{"formula": "gaseous Nb(NtBu)F3", "case": "name: (tert-butylimido)trifluoroniobium", "xc": "binary-encounter-Bethe (BEB) theory on Hartree-Fock orbitals with an ωB97M-V threshold", "remark": "not checked against measurements; Hartree-Fock's electronic state may differ from DFT's", "total electron-impact ionization cross section at 100 eV [Å²]": 17.9, "total electron-impact ionization cross section at 200 eV [Å²]": 15.2, "total electron-impact ionization cross section at 500 eV [Å²]": 9.40, "total electron-impact ionization cross section at 1000 eV [Å²]": 5.83}
{"formula": "gaseous PH2Cl", "case": "name: chlorophosphine", "xc": "binary-encounter-Bethe (BEB) theory on Hartree-Fock orbitals with an ωB97M-V threshold", "remark": "not checked against measurements", "total electron-impact ionization cross section at 100 eV [Å²]": 6.99, "total electron-impact ionization cross section at 200 eV [Å²]": 5.28, "total electron-impact ionization cross section at 500 eV [Å²]": 2.97, "total electron-impact ionization cross section at 1000 eV [Å²]": 1.77}
{"formula": "gaseous ScCl3", "case": "name: scandium trichloride", "xc": "binary-encounter-Bethe (BEB) theory on Hartree-Fock orbitals with an ωB97M-V threshold", "remark": "not checked against measurements; Hartree-Fock's electronic state may differ from DFT's", "total electron-impact ionization cross section at 100 eV [Å²]": 11.7, "total electron-impact ionization cross section at 200 eV [Å²]": 9.15, "total electron-impact ionization cross section at 500 eV [Å²]": 5.30, "total electron-impact ionization cross section at 1000 eV [Å²]": 3.20}
{"formula": "gaseous ZnMeCl", "case": "name: chloro(methyl)zinc", "xc": "binary-encounter-Bethe (BEB) theory on Hartree-Fock orbitals with an ωB97M-V threshold", "remark": "not checked against measurements", "total electron-impact ionization cross section at 100 eV [Å²]": 8.63, "total electron-impact ionization cross section at 200 eV [Å²]": 7.04, "total electron-impact ionization cross section at 500 eV [Å²]": 4.37, "total electron-impact ionization cross section at 1000 eV [Å²]": 2.75}